DFT results

When a two-dimensional structure of vanadium disulfide (VS2) (space group P-3m1) (2-layer-thick film) is calculated with r²SCAN, the density of states within about 0.2 eV of the Fermi energy is 0.682 states/eV per atom.